DFT results

scalar-relativistic PBE0 predicts that an isolated neutral Al–Sr atom pair (lowest-lying state found, measured from the free-atom dissociation limit) (remark: not checked against measurements) has an energy relative to the separated atoms at R = 0.2 Å of 9322.5 eV, an energy relative to the separated atoms at R = 0.25 Å of 5788.6 eV, an energy relative to the separated atoms at R = 0.3 Å of 3769.7 eV, an energy relative to the separated atoms at R = 0.35 Å of 2578.9 eV, an energy relative to the separated atoms at R = 0.4 Å of 1845.3 eV and an energy relative to the separated atoms at R = 0.45 Å of 1367.6 eV.
scalar-relativistic PBE0 gives an isolated neutral Na–I atom pair (lowest-lying state found, measured from the free-atom dissociation limit) (remark: not checked against measurements) an energy relative to the separated atoms at R = 1.8 Å of 3.197 eV, an energy relative to the separated atoms at R = 2 Å of -0.268 eV and an energy relative to the separated atoms at R = 2.2 Å of -2.064 eV.
scalar-relativistic LDA predicts that an isolated neutral Br–Bi atom pair (lowest-lying state found, measured from the free-atom dissociation limit) (remark: not checked against measurements) has an energy relative to the separated atoms at R = 0.8 Å of 665.3 eV, an energy relative to the separated atoms at R = 0.9 Å of 410.8 eV and an energy relative to the separated atoms at R = 1 Å of 259.0 eV.
scalar-relativistic ωB97M-V predicts that an isolated neutral C–Na atom pair (lowest-lying state found, measured from the free-atom dissociation limit) (remark: not checked against measurements) has an energy relative to the separated atoms at R = 0.3 Å of 740.1 eV, an energy relative to the separated atoms at R = 0.35 Å of 524.6 eV, an energy relative to the separated atoms at R = 0.4 Å of 375.8 eV, an energy relative to the separated atoms at R = 0.45 Å of 272.1 eV, an energy relative to the separated atoms at R = 0.5 Å of 199.6 eV and an energy relative to the separated atoms at R = 0.6 Å of 111.7 eV.
scalar-relativistic Hartree-Fock gives an isolated neutral Zr–Xe atom pair (lowest-lying state found, measured from the free-atom dissociation limit) (remark: not checked against measurements) an energy relative to the separated atoms at R = 1.4 Å of 69.64 eV, an energy relative to the separated atoms at R = 1.5 Å of 49.91 eV, an energy relative to the separated atoms at R = 1.6 Å of 35.88 eV, an energy relative to the separated atoms at R = 1.8 Å of 18.79 eV, an energy relative to the separated atoms at R = 2 Å of 9.894 eV and an energy relative to the separated atoms at R = 2.2 Å of 5.138 eV.
scalar-relativistic ωB97M-V predicts that an isolated neutral Cu–Cs atom pair (lowest-lying state found, measured from the free-atom dissociation limit) (remark: not checked against measurements) has an energy relative to the separated atoms at R = 1.4 Å of 27.88 eV, an energy relative to the separated atoms at R = 1.5 Å of 18.16 eV, an energy relative to the separated atoms at R = 1.6 Å of 11.73 eV, an energy relative to the separated atoms at R = 1.8 Å of 4.647 eV, an energy relative to the separated atoms at R = 2 Å of 1.474 eV and an energy relative to the separated atoms at R = 2.2 Å of -0.046 eV.
scalar-relativistic r2SCAN gives an isolated neutral Sc–Ru atom pair (lowest-lying state found, measured from the free-atom dissociation limit) (remark: not checked against measurements) an energy relative to the separated atoms at R = 0.6 Å of 907.3 eV, an energy relative to the separated atoms at R = 0.7 Å of 524.9 eV, an energy relative to the separated atoms at R = 0.8 Å of 298.0 eV, an energy relative to the separated atoms at R = 0.9 Å of 172.0 eV, an energy relative to the separated atoms at R = 1 Å of 100.8 eV and an energy relative to the separated atoms at R = 1.1 Å of 58.82 eV.
scalar-relativistic PBE0 gives an isolated neutral Cs–W atom pair (lowest-lying state found, measured from the free-atom dissociation limit) (remark: not checked against measurements) an energy relative to the separated atoms at R = 0.4 Å of 8608.1 eV, an energy relative to the separated atoms at R = 0.45 Å of 5957.4 eV, an energy relative to the separated atoms at R = 0.5 Å of 4269.2 eV, an energy relative to the separated atoms at R = 0.6 Å of 2353.1 eV, an energy relative to the separated atoms at R = 0.7 Å of 1354.8 eV and an energy relative to the separated atoms at R = 0.8 Å of 807.0 eV.
scalar-relativistic ωB97M-V predicts that an isolated neutral S–Tc atom pair (lowest-lying state found, measured from the free-atom dissociation limit) (remark: not checked against measurements) has an energy relative to the separated atoms at R = 0.25 Å of 7501.3 eV, an energy relative to the separated atoms at R = 0.3 Å of 4935.8 eV, an energy relative to the separated atoms at R = 0.35 Å of 3439.6 eV, an energy relative to the separated atoms at R = 0.4 Å of 2432.5 eV, an energy relative to the separated atoms at R = 0.45 Å of 1731.9 eV and an energy relative to the separated atoms at R = 0.5 Å of 1266.4 eV.
scalar-relativistic PBE0 predicts that an isolated pair of neutral Ca and Hf atoms (lowest electronic state found, relative to the separate atoms) (remark: not checked against measurements; lacks spin-orbit coupling, which matters here) has an energy relative to the separated atoms at R = 1 Å of 141.4 eV, an energy relative to the separated atoms at R = 1.1 Å of 92.14 eV, an energy relative to the separated atoms at R = 1.2 Å of 60.80 eV, an energy relative to the separated atoms at R = 1.3 Å of 40.63 eV, an energy relative to the separated atoms at R = 1.4 Å of 27.30 eV and an energy relative to the separated atoms at R = 1.5 Å of 18.38 eV.
scalar-relativistic r2SCAN predicts that an isolated neutral Li–Sb atom pair (lowest-lying state found, measured from the free-atom dissociation limit) (remark: not checked against measurements) has an energy relative to the separated atoms at R = 0.8 Å of 83.61 eV, an energy relative to the separated atoms at R = 0.9 Å of 53.21 eV, an energy relative to the separated atoms at R = 1 Å of 34.80 eV, an energy relative to the separated atoms at R = 1.1 Å of 23.44 eV, an energy relative to the separated atoms at R = 1.2 Å of 16.21 eV and an energy relative to the separated atoms at R = 1.3 Å of 11.46 eV.
scalar-relativistic PBE0 gives an isolated neutral Ti–Re atom pair (lowest-lying state found, measured from the free-atom dissociation limit) (remark: not checked against measurements) an energy relative to the separated atoms at R = 0.3 Å of 9242.9 eV, an energy relative to the separated atoms at R = 0.35 Å of 6171.6 eV, an energy relative to the separated atoms at R = 0.4 Å of 4216.0 eV, an energy relative to the separated atoms at R = 0.45 Å of 2944.8 eV, an energy relative to the separated atoms at R = 0.5 Å of 2110.1 eV and an energy relative to the separated atoms at R = 0.6 Å of 1152.9 eV.
scalar-relativistic r2SCAN predicts that an isolated neutral P–Hf atom pair (lowest-lying state found, measured from the free-atom dissociation limit) (remark: not checked against measurements) has an energy relative to the separated atoms at R = 0.6 Å of 826.3 eV, an energy relative to the separated atoms at R = 0.7 Å of 485.4 eV and an energy relative to the separated atoms at R = 0.8 Å of 300.9 eV.
scalar-relativistic LDA predicts that an isolated pair of neutral Ti and Br atoms (lowest electronic state found, relative to the separate atoms) (remark: not checked against measurements) has an energy relative to the separated atoms at R = 0.6 Å of 738.7 eV, an energy relative to the separated atoms at R = 0.7 Å of 452.7 eV, an energy relative to the separated atoms at R = 0.8 Å of 287.3 eV, an energy relative to the separated atoms at R = 0.9 Å of 182.7 eV, an energy relative to the separated atoms at R = 1 Å of 116.6 eV and an energy relative to the separated atoms at R = 1.1 Å of 74.89 eV.
scalar-relativistic MP2 predicts that an isolated pair of neutral Se and Rh atoms (lowest electronic state found, relative to the separate atoms) (remark: not checked against measurements) has an energy relative to the separated atoms at R = 1 Å of 170.2 eV, an energy relative to the separated atoms at R = 1.1 Å of 103.5 eV, an energy relative to the separated atoms at R = 1.2 Å of 62.46 eV, an energy relative to the separated atoms at R = 1.3 Å of 37.10 eV, an energy relative to the separated atoms at R = 1.4 Å of 21.02 eV and an energy relative to the separated atoms at R = 1.6 Å of 4.620 eV.
scalar-relativistic ωB97M-V gives an isolated neutral Mg–Lu atom pair (lowest-lying state found, measured from the free-atom dissociation limit) (remark: not checked against measurements) an energy relative to the separated atoms at R = 1.2 Å of 49.47 eV, an energy relative to the separated atoms at R = 1.3 Å of 34.14 eV, an energy relative to the separated atoms at R = 1.4 Å of 23.85 eV, an energy relative to the separated atoms at R = 1.5 Å of 17.04 eV, an energy relative to the separated atoms at R = 1.6 Å of 12.46 eV and an energy relative to the separated atoms at R = 1.8 Å of 7.075 eV.
scalar-relativistic CCSD(T) gives an isolated neutral Sn–Te atom pair (lowest-lying state found, measured from the free-atom dissociation limit) (remark: not checked against measurements) an energy relative to the separated atoms at R = 1.5 Å of 34.80 eV, an energy relative to the separated atoms at R = 1.6 Å of 22.28 eV, an energy relative to the separated atoms at R = 1.8 Å of 7.574 eV, an energy relative to the separated atoms at R = 2 Å of 0.513 eV, an energy relative to the separated atoms at R = 2.2 Å of -2.652 eV and an energy relative to the separated atoms at R = 2.4 Å of -3.798 eV.
scalar-relativistic PBE0 predicts that an isolated neutral He–O atom pair (lowest-lying state found, measured from the free-atom dissociation limit) (remark: not checked against measurements) has an energy relative to the separated atoms at R = 0.25 Å of 274.9 eV, an energy relative to the separated atoms at R = 0.3 Å of 178.4 eV, an energy relative to the separated atoms at R = 0.35 Å of 117.9 eV, an energy relative to the separated atoms at R = 0.4 Å of 78.90 eV, an energy relative to the separated atoms at R = 0.45 Å of 53.33 eV and an energy relative to the separated atoms at R = 0.5 Å of 36.33 eV.
scalar-relativistic LDA predicts that an isolated neutral C–Zr atom pair (lowest-lying state found, measured from the free-atom dissociation limit) (remark: not checked against measurements) has an energy relative to the separated atoms at R = 0.4 Å of 974.9 eV, an energy relative to the separated atoms at R = 0.45 Å of 704.3 eV, an energy relative to the separated atoms at R = 0.5 Å of 521.8 eV, an energy relative to the separated atoms at R = 0.6 Å of 302.1 eV, an energy relative to the separated atoms at R = 0.7 Å of 178.7 eV and an energy relative to the separated atoms at R = 0.8 Å of 104.1 eV.
scalar-relativistic Hartree-Fock predicts that an isolated pair of neutral Rh and In atoms (lowest electronic state found, relative to the separate atoms) (remark: not checked against measurements) has an energy relative to the separated atoms at R = 1.4 Å of 47.63 eV, an energy relative to the separated atoms at R = 1.5 Å of 31.43 eV, an energy relative to the separated atoms at R = 1.6 Å of 20.76 eV, an energy relative to the separated atoms at R = 1.8 Å of 8.726 eV, an energy relative to the separated atoms at R = 2 Å of 3.384 eV and an energy relative to the separated atoms at R = 2.2 Å of 1.234 eV.
scalar-relativistic PBE0 gives an isolated pair of neutral Mg and Si atoms (lowest electronic state found, relative to the separate atoms) (remark: not checked against measurements) an energy relative to the separated atoms at R = 0.1 Å of 12413.1 eV, an energy relative to the separated atoms at R = 0.125 Å of 8716.1 eV, an energy relative to the separated atoms at R = 0.15 Å of 6433.6 eV, an energy relative to the separated atoms at R = 0.2 Å of 3805.6 eV, an energy relative to the separated atoms at R = 0.25 Å of 2398.5 eV and an energy relative to the separated atoms at R = 0.3 Å of 1592.0 eV.
scalar-relativistic LDA predicts that an isolated neutral Rb–Lu atom pair (lowest-lying state found, measured from the free-atom dissociation limit) (remark: not checked against measurements) has an energy relative to the separated atoms at R = 0.35 Å of 8941.6 eV, an energy relative to the separated atoms at R = 0.4 Å of 6098.2 eV, an energy relative to the separated atoms at R = 0.45 Å of 4297.4 eV, an energy relative to the separated atoms at R = 0.5 Å of 3087.9 eV, an energy relative to the separated atoms at R = 0.6 Å of 1616.2 eV and an energy relative to the separated atoms at R = 0.7 Å of 903.8 eV.
scalar-relativistic PBE0 gives an isolated Bi⁰–Bi⁰ atom pair (lowest-lying state found, measured from the free-atom dissociation limit) (remark: not checked against measurements) an energy relative to the separated atoms at R = 1 Å of 466.9 eV and an energy relative to the separated atoms at R = 1.1 Å of 298.9 eV.
scalar-relativistic LDA predicts that an isolated pair of neutral Ga and Sn atoms (lowest electronic state found, relative to the separate atoms) (remark: not checked against measurements) has an energy relative to the separated atoms at R = 0.7 Å of 723.9 eV, an energy relative to the separated atoms at R = 0.8 Å of 445.2 eV, an energy relative to the separated atoms at R = 0.9 Å of 275.2 eV, an energy relative to the separated atoms at R = 1 Å of 168.9 eV, an energy relative to the separated atoms at R = 1.1 Å of 104.3 eV and an energy relative to the separated atoms at R = 1.2 Å of 65.22 eV.